According to rev-vdW-DF2, SnCdSTe in Pmn21 has a density of states N(E) averaged over approximately EF ± 0.2 eV of 0.073 states/eV per atom. At the GGA-PBE level, B2 TiRu in Pm-3m shows a density of states N(E) averaged over approximately EF ± 0.2 eV of 0.274 states/eV per atom and an average electron speed at the Fermi level of 6.337 10⁵ m/s. At the RPBE level, La2ScTiO6 in P4/mmm (remark: doubtful) shows a density of states N(E) averaged over approximately EF ± 0.2 eV of 0.391 states/eV per atom, a spin polarization around the Fermi energy of 41.74 % and a maximum local spin moment of 0.330 Bohr magnetons. According to GGA-PBEsol, Mo2Hf2CN3 in P-6m2 (-1.5% strain applied along the [11-20] axis) has a density of states N(E) averaged over approximately EF ± 0.2 eV of 0.487 states/eV per atom, a strain energy of 3.218 meV atom⁻¹ and a uniaxial stress σ (positive in tension) of -6.211 GPa. According to GGA-PBE, TaGaP in P-62m has a density of states N(E) averaged over approximately EF ± 0.2 eV of 0.454 states/eV per atom. According to LAK, TaW3Si3Ge in Pmm2 has a density of states N(E) averaged over approximately EF ± 0.2 eV of 0.518 states/eV per atom. According to LAK, WMo in Cmmm (-1.5% biaxial strain in the (010) plane) has a density of states N(E) averaged over approximately EF ± 0.2 eV of 0.430 states/eV per atom, an average electron speed at the Fermi level of 8.062 10⁵ m/s and a ⟨σ∥⟩ (tension positive) of -7.616 GPa. According to GGA-PBE, PbSn6Si3 in Cm (-1.5% strain applied along the [100] axis) has a density of states N(E) averaged over approximately EF ± 0.2 eV of 0.033 states/eV per atom.